Simulation summary

Q: What does BEEF-vdW give for neutral Vac_Cl (next to 1 Ag) in Fr2AgAuCl6 in #139 (30-atom host supercell) (remark: doubtful)?
A: The M_tot per cell is 0.101 μ_B and the largest local magnetic moment (spin contribution) is 0.038 μ_B.

Q: What does PBEsol give for Ti2NbAl5 in #139?
A: The formation enthalpy is -0.4 eV per atom.